Simulation summary

## tetragonal gold dioxide [I41/amd]
PBE+D3(BJ) results
DOS near EF (about ±0.2 eV): 0.394 states/eV per atom
ΔE (vs. Cmcm phase): 59.25 meV per atom

## tetragonal CuCo7 intermetallic [P4/mmm]
PBEsol results
DOS near EF (about ±0.2 eV): 1.126 states/eV per atom
electron spin polarization in an energy window around EF: -73.90 %
max. atomic spin moment ms: 1.647 Bohr magnetons

## FeNiO2 [P4/mmm]
r²SCAN+rVV10 results
DOS near EF (about ±0.2 eV): 0.619 states/eV per atom
average Fermi velocity: 1.454 10⁵ m/s
electron spin polarization in an energy window around EF: -99.98 %
max. atomic spin moment ms: 3.782 Bohr magnetons

## tetragonal AgSnAs (silver tin arsenide) [P42/mmc]
r2SCAN results
DOS near EF (about ±0.2 eV): 0.293 states/eV per atom

## trigonal NbBiCl (niobium bismuth chloride) [P3m1]
TPSS results
DOS near EF (about ±0.2 eV): 0.557 states/eV per atom
average Fermi velocity: 4.331 10⁵ m/s

## rock-salt indium phosphide
r2SCAN results
DOS near EF (about ±0.2 eV): 0.492 states/eV per atom
average Fermi velocity: 7.119 10⁵ m/s
relative energy vs. the sphalerite-type polymorph: 276.6 meV per atom

## orthorhombic CoPtPdMn intermetallic [Pmmm]
PBEsol results
remark: not the ground state
DOS near EF (about ±0.2 eV): 1.198 states/eV per atom
average Fermi velocity: 2.832 10⁵ m/s
electron spin polarization in an energy window around EF: -33.85 %
max. atomic spin moment ms: 3.531 Bohr magnetons

## Ti2VC2N [I4mm]
WC results
DOS near EF (about ±0.2 eV): 0.420 states/eV per atom

## monoclinic ordered NiGe0.5Si0.5 [P21]
LDA results
DOS near EF (about ±0.2 eV): 0.387 states/eV per atom

## MoN [P63/mmc]
LDA results
DOS near EF (about ±0.2 eV): 0.382 states/eV per atom

## cubic perovskite BaNbO3, (001) biaxial strain, ε∥ = -3%, ε⊥ = 0
PBEsol results
DOS near EF (about ±0.2 eV): 0.223 states/eV per atom
energy difference ΔE with respect to the unstrained lattice: 39.16 meV per atom
half-trace of the in-plane stress tensor (compression negative): -16.57 GPa

## orthorhombic Zn3Ga intermetallic [Immm]
PBEsol results
DOS near EF (about ±0.2 eV): 0.289 states/eV per atom
average Fermi velocity: 12.96 10⁵ m/s